rhombohedral CuAuBa₂ [R3m], (112̄0) surface plane, t_film = 6.8 Å; DFT-r2SCAN; near-Fermi-level density of states (DOS, window half-width ≈ 0.2 eV): 0.646 states/eV per atom
monoclinic GaAgSe₂O₈ [C2/m]; DFT-r2SCAN; computed widest gap in the density of states around EF: 1.827 eV; computed gap between the highest occupied and lowest unoccupied levels: 1.827 eV